MgNb₂Ni₃ (space group P4/mmm) (+1.6% biaxial strain parallel to (001), zero out-of-plane strain) was studied in HSEsol (remark: without LO-TO splitting), where its ω_max(Γ) equals 272 cm-1.